## ScInSi2O7 [C2], +3% [010] uniaxial strain
PBE results
energy relative to the unstrained cell: 4.545 meV/atom
uniaxial stress, positive in tension: 4.150 GPa